When FrLaS<sub>2</sub> (P6<sub>3</sub>/mmc) is calculated with DFT (r2SCAN), the E<sub>f</sub> is -2.15 eV/atom.
When LaSF (P63/mmc) is calculated with PBEsol+D3(BJ), the E<sub>f</sub> is -3.22 eV/atom.
When MgCdPt<sub>2</sub>In<sub>2</sub> (P-4m2) is calculated with BEEF-vdW, the E<sub>f</sub> is -0.45 eV/atom.
When Nb<sub>2</sub>CN (Cmc2<sub>1</sub>) is calculated with DFT (LDA), the E<sub>f</sub> is -1.05 eV/atom.
When Al4AsBi3 (Pmm2) is calculated with DFT-PBEsol, the E<sub>f</sub> is 0.00 eV/atom.
We ran hybrid DFT (HSE06) on MgCo<sub>6</sub>P<sub>4</sub> (P-6m2) and found that its E<sub>f</sub> is -0.38 eV/atom.
When SbInS<sub>3</sub> (R3c) is calculated with WC, the E<sub>f</sub> is -0.44 eV/atom.
We ran DFT (r2SCAN) on SnSiC (Imm2) and found that its E<sub>f</sub> is 0.58 eV/atom.
We ran DFT (LDA) on Pt<sub>5</sub>InP (P4/mmm) and found that its E<sub>f</sub> is -0.46 eV/atom.
We ran DFT (r2SCAN) on Ga2SiSe (I-42d) and found that its E<sub>f</sub> is -0.31 eV/atom.
When Ga5P4Sb (I-4m2) is calculated with DFT (r2SCAN), the E<sub>f</sub> is -0.42 eV/atom.
We ran RPA@PBEsol on Mn<sub>2</sub>AlGe (I4mm) (remark: doubtful: it includes the strain energy of another functional's geometry) and found that its E<sub>f</sub> is -0.18 eV/atom.
When ZnAl<sub>2</sub>SnN<sub>4</sub> (I-4) is calculated with RPA@r2SCAN, the E<sub>f</sub> is -0.84 eV/atom.
We ran SevenNet-0 (machine-learned potential) on Ta<sub>2</sub>Ti<sub>4</sub>CN<sub>2</sub> (C2) and found that its E<sub>f</sub> is -1.09 eV/atom.
We ran DFT (r2SCAN) on stannite-type Cu<sub>2</sub>CoGeSe<sub>4</sub> (remark: doubtful: it includes the strain energy of another functional's geometry) and found that its E<sub>f</sub> is -0.30 eV/atom.
We ran r2SCAN+SOC on MgYAuGa (F-43m) and found that its E<sub>f</sub> is -0.69 eV/atom.
When SrCaCu<sub>2</sub>Ga<sub>2</sub> (P-3m1) is calculated with WC, the E<sub>f</sub> is -0.30 eV/atom.
We ran DFT (r2SCAN) on SrRu<sub>2</sub>GeAs (I4mm) and found that its E<sub>f</sub> is -0.67 eV/atom.
We ran DFT-PBEsol on CaYS<sub>2</sub> (P4/mmm) and found that its E<sub>f</sub> is -2.16 eV/atom.
When Ga<sub>7</sub>Al (P-6m2) is calculated with MS0 (remark: doubtful: it includes the strain energy of another functional's geometry), the E<sub>f</sub> is 0.04 eV/atom.
We ran DFT (LDA) on Mg4TiSiO8 (F-43m) and found that its E<sub>f</sub> is -3.31 eV/atom.
We ran BEEF-vdW on LaZr<sub>2</sub>CoIr (Cmcm) and found that its E<sub>f</sub> is -0.48 eV/atom.
When Rb<sub>2</sub>PdSe<sub>2</sub> (Immm) is calculated with DFT (r2SCAN) (remark: doubtful: two programs disagree under PBEsol), the E<sub>f</sub> is -1.05 eV/atom.
We ran r2SCAN-L on Ag<sub>2</sub>CdGeTe<sub>4</sub> (I-42m) and found that its E<sub>f</sub> is -0.19 eV/atom.